First-principles data

At the PBEsol level, a (11-20) slab of rhombohedral Ga2CO in #160 (8.2 Å thick) (remark: doubtful: the gap is so narrow that the bands may be crossed or inverted) shows a calculated band gap of 0.10 eV.

At the AM05 level, hexagonal Cu2InSb in #187 (remark: without LO-TO splitting) shows a highest zone-center phonon of 245 cm⁻¹.